Formula, Case, Theory, Remark, Mean bond length of OH bound to 2 cations (at the face with the lower vacuum level) [Å], Mean Bader charge of OH bound to 2 cations (at the face with the lower vacuum level) [e], Mean bond length of OH bound to 3 cations (at the face with the lower vacuum level) [Å], Mean Bader charge of OH bound to 3 cations (at the face with the lower vacuum level) [e]
"unsupported c-HfO2(111) film (P-43m, 5 cation layers)", each surface carrying 2 added H2O per 44 Å², r2SCAN+rVV10, "not checked against measurements; the film left that phase as it relaxed, and what it became depends on the search; sensitive to the arrangement of H", 2.12, -0.68, 2.31, -0.68